rhombohedral BaSnF6(01-12) on a zinc-blende AlSb(110) substrate was studied in r2SCAN+rVV10 with HSE06 band edges, where its VBO (BaSnF6 − AlSb) equals -5.90 eV and its CBO (BaSnF6 − AlSb) equals 0.293 eV. Pnma CaSnO3(010) on I41/amd TiO2(112) was studied in r2SCAN+rVV10 with HSE06 band edges, where its VBO (CaSnO3 − TiO2) equals 0.515 eV and its CBO (CaSnO3 − TiO2) equals 1.13 eV. P-3m1 MgAl2C2(0001) on P-3m1 La2O3(0001) was studied in r2SCAN+rVV10 with HSE06 band edges, where its VBO (MgAl2C2 − La2O3) equals 2.77 eV and its CBO (MgAl2C2 − La2O3) equals 0.0204 eV. trigonal BiPO4(0001) on a rhombohedral RbLuO2(0001) substrate was studied in r2SCAN+rVV10 with HSE06 band edges, where its VBO (BiPO4 − RbLuO2) equals -0.897 eV and its CBO (BiPO4 − RbLuO2) equals -0.980 eV. Within r2SCAN+rVV10 with HSE06 band edges, cubic SrTiO3(100) on a rhombohedral MoS2(0001) substrate is found to have a VBO (SrTiO3 − MoS2) of -1.18 eV and a CBO (SrTiO3 − MoS2) of 0.749 eV. Within r2SCAN+rVV10 with HSE06 band edges, α-GaGeTe(0001) on a trigonal Ge2Sb2Te5(0001) substrate is found to have a VBO (GaGeTe − Ge2Sb2Te5) of -0.108 eV and a CBO (GaGeTe − Ge2Sb2Te5) of 0.363 eV. monoclinic ZrS3(001) on a cubic BaO(100) substrate was studied in r2SCAN+rVV10 with HSE06 band edges, where its VBO (ZrS3 − BaO) equals -0.879 eV and its CBO (ZrS3 − BaO) equals -2.14 eV. Within r2SCAN+rVV10 with HSE06 band edges, orthorhombic ScAlO3(100) on a cubic CdS(110) substrate is found to have a VBO (ScAlO3 − CdS) of -1.90 eV and a CBO (ScAlO3 − CdS) of 2.53 eV.